{"compound": "alpha-Al2O3", "space_group": "R-3c", "system": "interstitial Al, net spin 0 μB at charge -1 and 1 μB at charge -2, in a metastable form at charge -1", "method": "DD-r2SCAN", "remark": "a lower electronic state was found; such values missed their lab check", "relaxation energy in charge state -1, from the equilibrium geometry of charge state -2 [eV]": 2.06, "Huang–Rhys factor in charge state -1, starting from the geometry of charge state -2": 43, "effective phonon frequency ħΩ for charge state -1 in the -1/-2 configuration coordinate diagram [meV]": 42, "effective phonon frequency ħΩ for charge state -2 in the -1/-2 configuration coordinate diagram [meV]": 52, "emission bandwidth at 0 K for hole capture by a center of charge -2 [eV]": 0.64}